amorphous InGaZnO4 with 7.7 HF nm⁻² adsorbed on the clean surface, reaction HF(g) → HF(surface, split or whole), periodic surface cell, 1.16 nm² in area; RPBE//r²SCAN+rVV10 (remark: not checked against measurements; a rebuilt layer, which a real surface needn't reach; one patch of a glass that a learned potential made); mean energy change of the reaction on going from zero to this coverage -0.96 eV; average reaction energy from 6.0 per nm² to this coverage -0.61 eV
Mn3 cluster adsorbed on clean TiN(100), prior to any reaction with the substrate; RPBE (remark: the same calculation in r2SCAN+rVV10 missed its lab check; its magnetic state differs between methods); energy of the heaped or upright form less the flat-lying form -0.17 eV